According to optB88-vdW//rev-vdW-DF2, the reaction (Cp)* → CHCHCHCHCH* on Ni-terminated δ-Ni2Si(100) (axes b < a < c) (remark: the same calculation in rev-vdW-DF2 missed its lab check) has an activation barrier from the adsorbed reactant of 1.10 eV.
At the LAK with a full core hole on r2SCAN geometries level, an O atom (neighbours Zn at 2.02 Å (which has 4 O), Zn at 2.04 Å (4 O), Zn at 2.05 Å (4 O), In at 2.20 Å (5 O); 2.07 Å from the defect) at an O vacancy (charge +2; the missing O was bonded to 1 In and 3 Zn; nearest metals Zn at 1.9 Å, In at 2.6 Å, Zn at 2.7 Å, Zn at 2.7 Å and Zn at 3.1 Å) in indium zinc oxide (amorphous, 1 In per 3 Zn) (broadening = 1 eV, energy calibrated to expt. ZnO peak) (remark: not checked against measurements; a learned potential made the glass) shows a peak cross-section of the O K-edge absorption (1st of 3 peaks) of 1.04 Mb, a peak cross-section of the O K-edge absorption (2nd of 3 peaks) of 0.50 Mb and a peak cross-section of the O K-edge absorption (3rd of 3 peaks) of 0.56 Mb.
At the DD-r2SCAN level, As on O's site in wurtzite ZnO [P63mc] (in its lowest form at each charge) (remark: not checked against measurements) shows a relaxation volume (charge -1, Fermi level at the valence band top) of 15.7 Å³, a relaxation volume (charge -1, Fermi level at the conduction band bottom) of 13.2 Å³, a slope of the formation energy with tensile biaxial strain in the (001) plane (charge -1, Fermi level at the valence band top) of -142 meV/% and a slope of the formation energy with tensile strain under uniaxial stress along [100] (charge -1, Fermi level at the valence band top) of -39 meV/%.
According to r2SCAN+rVV10 with PBEsol's Born charges and ε∞, perovskite SrTiO3:Ca (1 Ca_Sr per 8 f.u.) (stress-free, space group P1, pseudocubic axes a ≤ b ≤ c, single domain at 0 K and fixed strain) (remark: this method missed its lab check; functionals disagree on whether it's polar; the cell is polar, so this may be a frozen ferroelectric's response; omits the quantum motion that keeps real SrTiO3 non-polar) has a permittivity between fields of ±1 MV/cm (along c) of 223, a polarization induced by 1 MV/cm (along c, in the stiffer sense) of 17.66 μC/cm², an energy density stored at 1 MV/cm (along c, in the stiffer sense) of 5.95 J/cm³, a polarization induced by 1 MV/cm (along c, in the softer sense) of 21.67 μC/cm² and an energy density stored at 1 MV/cm (along c, in the softer sense) of 6.46 J/cm³.